## LiCuTi4S8 (F-43m)
GGA-PBE results
remark: doubtful
near-Fermi-level density of states (DOS, window half-width ≈ 0.4 eV): 0.491 states/eV per atom